First-principles data

Crystal; Case; Functional; Remark; Ionization energy [eV]
Mo1 Se2; 2D sheet; DFT (LDA); -; 5.40
ordered Ta0.5Nb0.5SeSI2; 2D sheet; HSE06@PBE; -; 5.37
ordered GaSe0.5S0.5; 2D sheet; DFT (LDA); doubtful; 6.38
Cl2 Zn1; 2D sheet; r²SCAN+rVV10; -; 8.16
ordered Hf0.75Ti0.25Se2; 2D sheet, uniaxially strained in-plane by -0.5%, normal to a shortest lattice vector; DFT-PBEsol; -; 5.45
ordered W0.5Mo0.5S2; 2D sheet; vdW-DF; -; 5.86
ordered AlTe0.5Se0.5; 2D sheet, in-plane ε_xx = ε_yy = +1%; PBE0@PBE; doubtful; 6.31
Bi1 Sb3 Te6; 2D sheet, in-plane ε_xx = ε_yy = +3%; RPBE+D3; -; 5.00
S2 Sn1; 2D sheet, in-plane ε_xx = ε_yy = +1%; TPSS; -; 6.94
Hf1 Mo1 Nb2 S4 Se4; 2D sheet; SCAN; doubtful; 5.97
S1 Se1 W1; 2D sheet; DFT-PBE; doubtful; 5.80
Ge1 Sb2 Te4; 2D sheet; DFT-PBEsol; -; 4.84